Calculated properties

Calculations on AlCu (P-6m2) (+2% uniaxial strain along [1-100]) with GGA-PBE (remark: without LO-TO splitting) yield a top optical phonon of 299 cm-1.